Computed values

| formula | symmetry | case | functional | E − E(C2 order, 40% unlike pairs) [meV atom⁻¹] |
|---|---|---|---|---|
| YScAlIn3Te6 | C2, monoclinic | ordered, space group C2, 53% unlike pairs | PET-OMat-S (machine-learned potential) | 46.78 |